Calculated properties

We ran MACE-MPA-0 (machine-learned potential) on monoclinic LuScTa2O8 (C2) (remark: without LO-TO splitting) and found that its top optical phonon is 791 cm⁻¹.

When Ba3CaAg4Sn4 (C2) is calculated with BLYP (remark: doubtful: it includes the strain energy of another functional's geometry), the energy of formation is -0.50 eV per atom.

When cubic Y2Si2O7 (Fd-3m) is calculated with hybrid DFT (HSE06), the lowest optical phonon at the zone centre (negative if imaginary) is 72.24 cm⁻¹.

We ran hybrid DFT (HSE06) on rhombohedral AgCl3 (R-3m) and found that its energy of formation is -0.24 eV per atom.